Computed values

monoclinic LaTaO4 in P2/c, monoclinic was studied in r2SCAN+rVV10, where its density equals 7.77 g/cm3, its energy relative to competing phases equals 6 meV atom⁻¹ and its energy of cohesion equals 7.53 eV/atom.

ScRh3 in Pm-3m was studied in r2SCAN+rVV10, where its density equals 10.04 g/cm3, its energy relative to competing phases equals -43 meV atom⁻¹, its energy of cohesion equals 6.06 eV/atom and its N(E_F) equals 0.86 per eV per atom.

Sc6Hf30N24F in P1 (no spin) was studied in r²SCAN, where its density equals 11.91 g/cm3, its energy of cohesion equals 7.05 eV/atom and its N(E_F) equals 0.37 per eV per atom.

MgV4O10 in P-1 was studied in r²SCAN, where its density equals 3.55 g/cm3, its energy relative to competing phases equals 26 meV atom⁻¹ and its energy of cohesion equals 5.89 eV/atom.

Within r²SCAN, orthorhombic LaSi2P6 in Cmc21, orthorhombic is found to have a density of 3.34 g/cm3, an energy relative to competing phases of -23 meV atom⁻¹ and an energy of cohesion of 4.30 eV/atom.

hexagonal CaLa2Ni6 in P6/mmm, hexagonal was studied in r²SCAN, where its density equals 6.63 g/cm3, its energy relative to competing phases equals 45 meV atom⁻¹, its energy of cohesion equals 4.40 eV/atom and its N(E_F) equals 0.37 per eV per atom.

monoclinic CuCrP2S6 in P21/c, monoclinic was studied in r2SCAN+rVV10, where its density equals 3.12 g/cm3, its energy relative to competing phases equals -5 meV atom⁻¹ and its energy of cohesion equals 3.85 eV/atom.

triclinic Ba2SrOsO6 in P-1, triclinic was studied in r²SCAN, where its density equals 6.89 g/cm3, its energy relative to competing phases equals -27 meV atom⁻¹, its energy of cohesion equals 5.55 eV/atom and its N(E_F) equals 0.36 per eV per atom.

Within optB86b-vdW, zinc-blende CdS in F-43m is found to have a density of 4.75 g/cm3 and an energy relative to competing phases of -339 meV atom⁻¹. Experiment gives CdS (F-43m) a density of 4.82 g/cm³ (cubic).

Be35AuO36 in P3m1 was studied in r²SCAN, where its density equals 3.54 g/cm3, its energy relative to competing phases equals 78 meV atom⁻¹ and its energy of cohesion equals 6.14 eV/atom.

rhombohedral Sc3Ti5N8 in R-3m, rhombohedral was studied in r²SCAN, where its density equals 5.01 g/cm3, its energy relative to competing phases equals 8 meV atom⁻¹, its energy of cohesion equals 6.63 eV/atom and its N(E_F) equals 0.36 per eV per atom.

Co7Ga3 in C2/m was studied in r²SCAN, where its density equals 8.93 g/cm3, its energy relative to competing phases equals 4 meV atom⁻¹, its energy of cohesion equals 4.27 eV/atom and its N(E_F) equals 0.48 per eV per atom.

Li2ZnW2O8 in P-1 was studied in r2SCAN+U, where its density equals 7.02 g/cm3 and its energy relative to competing phases equals -5 meV atom⁻¹.

triclinic LiCu7P16 in P1, triclinic (no spin) was studied in r²SCAN, where its density equals 4.06 g/cm3 and its energy of cohesion equals 3.67 eV/atom.

Within r²SCAN, Sr5CaAl2O8F2 in Fmm2 is found to have a density of 4.68 g/cm3, an energy relative to competing phases of 9 meV atom⁻¹ and an energy of cohesion of 5.74 eV/atom.

rhombohedral Pb3(BO3)2 in R-3, rhombohedral was studied in r2SCAN+rVV10, where its density equals 6.79 g/cm3, its energy relative to competing phases equals 55 meV atom⁻¹ and its energy of cohesion equals 5.43 eV/atom.

trigonal Hf8F in P-3m1, trigonal (no spin) was studied in r²SCAN, where its density equals 13.05 g/cm3, its energy of cohesion equals 6.21 eV/atom and its N(E_F) equals 0.566 per eV per atom.

Within r2SCAN+rVV10, monoclinic InSn2S4 in P21/m, monoclinic is found to have a density of 4.92 g/cm3, an energy relative to competing phases of 45 meV atom⁻¹ and an energy of cohesion of 3.67 eV/atom.

orthorhombic NaCdBi in Pnma, orthorhombic was studied in r2SCAN+rVV10, where its density equals 6.78 g/cm3, its energy relative to competing phases equals 14 meV atom⁻¹, its energy of cohesion equals 1.99 eV/atom and its N(E_F) equals 0.03 per eV per atom.

tetragonal AcIr2Zn4 in P42/mnm, tetragonal was studied in r²SCAN, where its density equals 11.68 g/cm3, its energy relative to competing phases equals 20 meV atom⁻¹, its energy of cohesion equals 3.84 eV/atom and its N(E_F) equals 0.33 per eV per atom.

Within r²SCAN, monoclinic BeSnAsP in Cc, monoclinic is found to have a density of 4.61 g/cm3, an energy relative to competing phases of 5 meV atom⁻¹ and an energy of cohesion of 3.60 eV/atom.

cubic ordered Hf0.25Zr0.75N in Pm-3m, cubic was studied in r²SCAN, where its density equals 8.84 g/cm3, its energy relative to competing phases equals 40 meV atom⁻¹, its energy of cohesion equals 7.24 eV/atom and its N(E_F) equals 0.32 per eV per atom.

trigonal Ba7PbTa32O88 in P312, trigonal was studied in r²SCAN, where its density equals 8.09 g/cm3, its energy relative to competing phases equals 10 meV atom⁻¹ and its energy of cohesion equals 7.23 eV/atom.

MgZn15O16 in Cm was studied in r2SCANh, where its density equals 5.57 g/cm3 and its energy relative to competing phases equals 6 meV atom⁻¹.